| Crystal | Symmetry | System | Method | Remark | Result |
|---|---|---|---|---|---|
| O-site N in amorphous In-Ga mixed oxide ([In]:[Ga] = 1:5) | - | at an O site originally bonded to Ga at 1.83 Å, Ga at 1.85 Å, In at 2.13 Å | HISS | a learned potential made the glass; not checked against measurements, and a related check on crystals missed; a single hole may be bound too weakly; one site in one model | transition level ε(1+/0) measured down from the CBM 2.51 eV; transition level ε(0/1-) measured down from the CBM 1.35 eV; transition level ε(1+/0) measured from the VBM 1.76 eV; transition level ε(0/1-) measured from the VBM 2.92 eV |
| InGaZnO4 | P2/m, monoclinic | N interstitial, with its cations ordered, net spin 1 μB at charge +2 and 2 μB at charge +1, in a metastable form at charge +2 | DFT-HSE06 | one charge is never the lowest (negative U); such values missed their lab check | effective phonon energy at charge +2, +2/+1 configuration coordinate 28 meV; lattice relaxation energy in charge state +1, starting from the relaxed structure of charge state +2 1.99 eV; SHR in charge state +1, from the geometry of charge state +2 53; effective phonon energy at charge +1, +2/+1 configuration coordinate 35 meV |
| H-elimination step cyclo[CH2CH2CH2CH2CH2CH2CHCH]* → cyclo[CH2CH2CH2CHCH2CH2CHCH]* + H* on an Ru(0001) slab | - | - | harmonic transition-state theory on rev-vdW-DF2 | this method missed its lab check on barriers | log10(k1/s⁻¹), forward step, T = 200 °C 6.2; log10(k1/s⁻¹), forward step, T = 300 °C 7.2; log10(k1/s⁻¹), forward step, T = 400 °C 8.0; log10(k_rev/s⁻¹) at 300 °C, per site at unit coverages 5.7; common logarithm of the reaction probability per molecule striking the surface from the gas at 300 °C 0.0 |
| low-cristobalite SiO2(101) (single-silanol coverage: 4.9 nm⁻²) | - | band of the O-H stretch of weakly hydrogen-bonded OH bonded to Si (one mode per cell) at the reacting site after the step O-H* + SiMe2(NMe2)2 → O-SiMe(NMe2)2* + CH4, 1.6 nm² cell | DFT-PBEsol | not checked against measurements; the product may have lower forms; rough, from few k-points | IIR per cell (in-plane, x + y) 360 km/mol |
| (0001)-oriented 4H-SiC whose topmost Si atoms each carry one chemisorbed H | - | reaction Si-H* + RuCp2 → Si-Ru(C5H5)* + CpH (RuCp2 = bis(cyclopentadienyl)ruthenium), 0.98 nm² cell | r2SCAN+rVV10 | not checked against measurements; on the hexagonally stacked one of this polytype's two terraces | overall energy change of reaction from isolated reactants to isolated products 1.66 eV |
| (-111)-oriented monoclinic HfO2 after surface hydroxylation (2.3 × 10¹⁴ terminal and 2.3 × 10¹⁴ bridging OH groups/cm²) | - | surface Hf atom (bonded to 6 O, and to O of the adsorbate; 1.5 Å below the adsorbate-free surface's top heavy atom) beside the adsorbed product of the step O-H* + Hf(MeCp)2Me(OMe) → O-Hf(MeCp)2(OMe)* + CH4, coverage 0.76 per nm² | r2SCAN ΔSCF on r2SCAN+rVV10 geometries | its lab check passed, but had no case like this; its calibration, in a metal, may not carry over; the product may have lower forms; less sure for a transition metal in a compound | Hf 4f7/2 core-level binding energy (CLBE, from the surface's pre-adsorption vacuum level, aligned to one measured peak) 21.51 eV |
| gaseous CoS2⁻ | - | quintet, anion of: cobalt disulfide | ωB97X-D3(BJ) | a ground state's spin is unsure | energy of zero-point vibrations 0.069 eV |
| tetragonal (P42/nmc) HfO2 with Gd on 6.25% of the cation sites and Ta on 6.25% of the cation sites | - | stress-free, one quasi-random Hf28Gd2Ta2O64 cell | DFT (LDA) | the same calculation in r2SCAN+rVV10 missed its lab check; the tetragonal cell is distorted, and is tetragonal only on average; functionals disagree widely | mean static dielectric constant at fixed strain 28.8; smallest eigenvalue of the static εr tensor at zero strain change 24.9; intermediate principal clamped static permittivity ε^S 28.5; largest eigenvalue of the static dielectric tensor at fixed strain 32.9 |
| hcp Ru(0001)/NaCl-type TiC(001)/hcp Ru(0001) double interface enclosing 4 atomic planes of TiC | - | listed from the bottom up, matched at 15:10:15 surface cells, strained by up to 1.8%, each crystal's close-packed rows turned from the last one's by 4° then 4° | DFT-r2SCAN | an idealized interface | interlayer spacing between the TiC and the upper Ru 2.09 angstrom; closest C-Ru approach between the TiC and the upper Ru 2.05 angstrom; closest Ti-Ru approach between the TiC and the upper Ru 2.46 angstrom |
| indium zinc oxide (amorphous, 1 In per 3 Zn) | - | defect-free | r2SCAN with semicore states | such values missed their lab check; a learned potential made the glass | mean absolute ¹⁷O quadrupolar coupling constant C_Q averaged over 4 quenched samples 2.40 MHz; mean absolute C_Q(¹⁷O), min. of 4 quenched samples 2.32 MHz; maximum over 4 quenched structures of the average absolute quadrupolar coupling C_Q for ¹⁷O 2.57 MHz; scatter (1σ) of the mean size of the quadrupole coupling C_Q of ¹⁷O (over 4 quenched samples) 0.12 MHz; mean size of the quadrupole coupling C_Q of ⁶⁷Zn (mean over 4 quenched samples) 21.3 MHz; mean size of the quadrupole coupling C_Q of ⁶⁷Zn (lowest of 4 quenched samples) 20.4 MHz |
| SiF(a) → F(a) + Si(a) dissociation step on the Mo(110) facet | - | - | harmonic transition-state theory on rev-vdW-DF2 | this method missed its lab check on barriers | log10(k1/s⁻¹), forward step, T = 200 °C 1.8; log10(k1/s⁻¹), forward step, T = 300 °C 3.7; log10(k1/s⁻¹), forward step, T = 400 °C 5.0; log10(k_rev/s⁻¹) at 300 °C, per site at unit coverages 5.6 |
| otherwise H-covered Si(110) | - | band of the Si-H stretch of SiH bonded to three Si (one mode per cell) at the reacting site after the step Si2H5* → SiH* + SiH4(g) (at two bonded surface atoms (Si-Si2H5 and Si-H)), 1.3 nm² cell | r2SCAN+rVV10 | the product may have lower forms | mean internuclear distance r of the bonds taking part in the stretch 1.487 angstrom; longitudinal Cartesian force constant between the bonded atoms 16.3 eV/Å² |
| bare C54-TiSi2(001) | - | surface Si atom (bonded to Si and 4 Ti, and to Al of the adsorbate; 0.2 Å below the adsorbate-free surface's top heavy atom) beside reacted AlCl3 (inserted into a surface bond), coverage 0.64 per nm² | RPBE ΔSCF on r2SCAN+rVV10 geometries | its lab check passed, but had no case like this; the thin slab distorts; the surface is metastable, as it has a lower form; other products may be lower | silicon 2p3/2 electron binding energy below the Fermi level after calibration against a single experimental peak 99.05 eV; ΔBE(Si 2p3/2) vs. the substrate peak -0.03 eV |
| polycrystalline L12 Al3Sc interconnect line with a 1 nm nonconducting liner | - | trench twice as deep as wide, 295 K, diffuse walls, grain length three times the conductor's width | r2SCAN + a Boltzmann-Landauer line model | not checked against measurements; some of the line model's inputs missed their lab checks; the grain boundaries' resistance may depend on the cell | interconnect line resistance per unit length, trench width 12 nm 928 Ω/μm |
| SiH2SiH2* → 2 SiH2* on the Si-terminated IrSi(011) surface (b < a < c) | - | - | optB88-vdW//rev-vdW-DF2 | not checked against measurements; an adsorbate has partly split; a pose with a barely broken bond is lower | ΔE of reaction with adsorbates at infinite separation -0.81 eV |
| the gas-phase dissociation TiCl4(PH3) → TiCl3(PH3) + Cl | - | - | B2GP-PLYP-D3(BJ)//ωB97X-D3(BJ) | not checked against measurements | bond dissociation energy D_0 3.48 eV |
| amorphous In-Ga-Zn-O (In:Ga:Zn = 5:1:6) | - | In atom (bonded to 6 O; 2.60 Å from the defect) at interstitial H (charge +1; as a hydroxyl; nearest metals Zn at 2.5 Å, Zn at 2.6 Å, In at 2.6 Å, In at 2.6 Å and In at 2.8 Å) | DFT-r2SCAN | such values missed their lab check, which had only other elements; a learned potential made the glass; the sign means little, as η is near 1 | indium-115 quadrupolar coupling C_Q 152 MHz; quadrupolar asymmetry 0.93 |
| the gas-phase reaction Ir(iPr-amd)(C2H4)2 + H2 → IrH(C2H4)2 + HiPr-amd | - | iPr-amd: N,N'-diisopropylacetamidinato | PBE0-D3(BJ) | not checked against measurements | ΔH(298 K) of reaction 100.2 kJ mol⁻¹; entropy of reaction, ΔS_rxn (T = 298 K, P = 1 bar) 106 J/(mol K) |
| reaction 3 Ir(acac)(CO)2(g) + 5 SiH3N(CH3)2(g) → Ir3Si5(s) + 3 CH3C(O)CHCCH2(g) + 2 CH3NCH2(g) + 3 HCN(g) + 9 CO(g) + 35/2 H2(g) | - | acac: acetylacetonate | rev-vdW-DF2 | this method missed its lab check, putting depositions too far uphill | ΔE_rxn (electronic) 19.31 eV; ΔrG at 200 °C, pi = 1 bar for every gas -1.27 eV; ΔrG at 300 °C, pi = 1 bar for every gas -4.82 eV; ΔrG at 400 °C, pi = 1 bar for every gas -8.39 eV |
| α-quartz GeO2 | P3121, trigonal | Mg on the Ge site | DFT-r2SCAN | - | unpaired electron count at charge +4 0.0; unpaired electron count at charge +3 1; unpaired electron count at charge +2 0.0; unpaired electron count at charge -1 1; unpaired electron count at charge -2 0.0 |
| the Rh vacancy on Rh-terminated Pnma Rh2Si(100) | - | ideal cut, lowest-energy termination | r2SCAN + transition-state theory with r2SCAN vibrations | this method missed its lab check on pure metals' adatoms; a lower path may exist; a lower form of the defect may exist | log10[Dd (cm²/s)] across [010] at T = 300 °C -21.4; log10(δD_s / cm³ s⁻¹) at 100 °C across [010], stoichiometric crystal -43.7; log10(δD_s / cm³ s⁻¹) at 300 °C across [010], stoichiometric crystal -31.5; log10(δD_s / cm³ s⁻¹) at 400 °C across [010], stoichiometric crystal -28.1 |
| clean RuAl(110) | - | surface Ru atom (bonded to 6 Al and 4 Ru, and to C and Si of the adsorbate; 0.2 Å above the adsorbate-free surface's top heavy atom) beside reacted SiHMe3 (split into C2H6Si (on Ru), H (on Ru) and CH3 (on Ru)), coverage 1.00 per nm² | RPBE ΔSCF on r2SCAN+rVV10 geometries | its lab check passed, but had no case like this; its calibration, in a metal, may not carry over; other products may be lower | ruthenium 3d5/2 electron binding energy below the Fermi level after calibration against a single experimental peak 279.10 eV |
| added Ru atom in a-Si4O5N2 | - | charge +1, mean over cells | PBEsol on r2SCAN geometries | not checked against measurements; a learned potential made the glass | energy barrier to migrate 10 Å from the most stable site 2.35 eV |
| D023 ZrAl3 | I4/mmm | - | r2SCAN+rVV10//rev-vdW-DF2 | not checked against measurements | harmonic ΔG of formation at 200 °C -0.503 eV per atom; harmonic ΔG of formation at 300 °C -0.497 eV per atom; harmonic ΔG of formation at 400 °C -0.491 eV per atom |
| P42/nmc-phase ZrO2 whose cation sites are 18.8% La and whose O sites are 4.69% vacant, the vacancies compensating the dopant | - | stress-free, one quasi-random Zr26La6O61 cell | r2SCAN+rVV10 | not checked against measurements; the tetragonal cell is distorted, and is tetragonal only on average; nearer to cubic than to tetragonal | B_VRH 185 GPa; Hill-averaged shear modulus 78 GPa |
| Si4O5N2 (amorphous) | - | reaction Si-N + HF → Si-F + H-N of one molecule with one Si-N bond, mean over 3 typical bonds | rev-vdW-DF2 on r2SCAN+rVV10 geometries | barely checked against measurements; a learned potential made the glass; probably about 0.2 eV too low, to judge by coupled cluster on molecules; at some sites the attacked bond doesn't fully break; at some sites a higher saddle may lie on the way | transition-state energy relative to the gas-phase molecule and pristine glass 0.95 eV; ΔE‡ relative to the molecule's lowest minimum beside the bond 1.36 eV |
| Cd-doped GaAs (F-43m, 6.25% of Ga sites substituted, 1.4×10²¹ cm⁻³) | - | periodic array of neutral dopants, at the undoped r2SCAN lattice, no spin-orbit coupling | LAK on r2SCAN geometries | not checked against measurements | E_VBM − EF (pristine host, rigid bands, equal hole concentration) 0.342 eV; electronic density of states at EF from the undoped band structure, held rigid with the same number of valence band holes 6.5e+21 per eV per cm³ |
| gallium zinc oxide (amorphous, 2 Ga per 1 Zn) | - | O atom (bonded to 3 Ga; 2.96 Å from the defect) at interstitial H (charge -1; as a hydroxyl; nearest metals Ga at 2.5 Å, Ga at 2.5 Å, Zn at 2.6 Å, Zn at 2.7 Å and Ga at 3.1 Å) | HSE06 on r2SCAN geometries | such values missed their lab check; a learned potential made the glass; metals trap two of the electrons, and in HSE06 such forms are almost never as stable as charge +1; includes a lasting rearrangement of the glass | ¹⁷O C_Q 6.67 MHz |
| interstitial H near the SiO2/Si(110) interface | - | 0.2 Å into the Si from interface 1, bonded to 1 Si at charge +1, bonded to 1 Si at charge -1 | DFT-HSE06 | one site in one model; its depth differs with its charge; this method missed its lab check | effective correlation energy U for defect charge q = 0 -0.79 eV |
| MoCp2 adsorbed on Si-terminated Mo3Si(110) | - | - | optB88-vdW//rev-vdW-DF2 | the same calculation in rev-vdW-DF2 missed its lab check | formation energy (reference species: Mo(s), CH4(g), H2(g)) 10.53 eV |
| t-ZrO2 | - | Ti interstitial | r2SCAN with HSE06 band edges | a lower state may be missing; less sure for a partly filled d or f shell; a charge may not be stable; the host's gap may be too narrow | transition level ε(2+/1+) measured from the VBM 4.04 eV; transition level ε(2+/1+) measured down from the CBM 1.67 eV; transition level ε(1+/0) measured from the VBM 4.22 eV; transition level ε(1+/0) measured down from the CBM 1.49 eV |
| a-Al2O3 with a surface OH coverage of 7.2 per nm² | - | reaction [C5H7O2]* + Mo(MeCp)(CO)2(NO) → [C5H7O2]Mo(MeCp)(CO)(NO)* + CO (Mo(MeCp)(CO)2(NO) = dicarbonyl(methylcyclopentadienyl)(nitrosyl)molybdenum) at a full inhibitor layer of acetylacetone (enol) (bound by Hacac + OH* → C5H7O2* + H2O; 3.6 per nm²), 1.11 nm² cell, gas at 10 Pa | transition-state theory on optB88-vdW//r2SCAN+rVV10 | not checked against measurements; an unconfirmed saddle; one patch of a glass that a learned potential made; the slab has a lower form; with estimated vibrations | activation energy of the reaction from the adsorbed state, from the local Arrhenius slope at 250 °C 1.51 eV; log10 of the rate constant from the adsorbed state in s⁻¹ at 250 °C -3.2; log kb (base 10, backward reaction, s⁻¹) at 250 °C 8.7; log10 of the reactive uptake coefficient at 250 °C -14.7 |